[r2SCAN+U] Mg₃Fe₃O₈ (space group No. 12): volume = 10.7 Å³/atom
[DFT-PBE] NaCuZrSe₃ (space group No. 63): energy of formation = -1.06 eV/atom
[DD-r2SCANH with spin-orbit coupling] Sn₅O₆ (space group No. 14): calculated band gap = 2.58 eV
[r2SCAN+U] Mg₃Ni₂F₁₂ (space group No. 146): energy of formation = -2.88 eV/atom
[an optimally tuned hybrid (PBE-based)] Ca₂RhH₅ (space group No. 129): tuned share of exact exchange at short range = 20.7 %, spread of the Wannier function that it's tuned on = 2.45 Å²
[r2SCAN+rVV10] TlSn2Cl5 (space group I4/mcm): volume = 27.1 Å³/atom
[HSEsol] LiYP2Se6 (space group P-31c): calculated band gap = 2.59 eV
[DFT (r2SCAN)] CsIrO₄ (space group No. 57): largest atomic moment = 0.38 μB, magnetisation = 0.00 T, size of the spin polarisation at Fermi level = 0.0 %, lead of parallel spins over the best other order = -8 meV per magnetic atom
[DFT (r2SCAN)] Ba₂GaNbO₆ (space group No. 225): density = 6.76 g/cm³, energy above competing phases = -5 meV/atom, cohesive energy = 5.98 eV/atom
[DFT (r2SCAN)] CaPbN₂ (space group No. 166): energy of formation = -0.13 eV/atom
[r2SCAN+rVV10] As₃S₆I (space group No. 2): energy of formation = -0.04 eV/atom
[r2SCAN+rVV10] TeI₆ (space group No. 2): density = 4.59 g/cm³, cohesive energy = 1.59 eV/atom
[DFT (r2SCAN)] ScRe₂O₆ (space group No. 14): centre of the filled O p states = -5.54 eV
[PBEsol, harmonic] Sc₂MgAl (space group No. 225): lowest optical phonon at Γ (negative if imaginary) by PBEsol = 212 cm⁻¹, highest phonon at Γ without the LO shift by PBEsol = 284 cm⁻¹, lowest phonon among the waves that double the cell (negative if imaginary) by PBEsol = 87 cm⁻¹, most imaginary phonon (negative, or 0 if there is none) by PBEsol = 0 cm⁻¹, top of the phonon spectrum by PBEsol = 313 cm⁻¹, mean phonon frequency by PBEsol = 204 cm⁻¹
[r2SCAN+rVV10] Bi₂InTe₃Cl₃ (space group No. 8): volume = 33.5 Å³/atom
[r2SCAN+rVV10] LiHCO₃·H₂O (space group No. 1): calculated least direct gap = 6.68 eV